Crystal & System & Method & Remark & kL (300 K, defect conc. 1e21 cm⁻³) [W/(m·K)] \\
\hline
3C-SiC & Sn_C, net charge: +3, unpaired electrons: 3, free-carrier scattering omitted & r2SCAN + T-matrix and Boltzmann transport & this method missed its lab check on dopants that give free carriers; the defect's scattering is probably a little low; leaves out scattering by the defect's spin or reorientation; may not be converged in the phonon mesh; rough, as it's largely extrapolated to long waves & 52.4 \\